First-principles data

Within HSE06 + spin-orbit coupling, Al0.875Ga0.125As/Al0.1875Ga0.8125As0.75P0.25 on GaAs(001) is found to have a CBO (second layer − the first layer) of 0.095 eV, a VBO (first layer − the second layer) of -0.328 eV, a calculated band gap Eg of the first layer of 1.965 eV and a calculated band gap Eg of the second layer of 1.731 eV.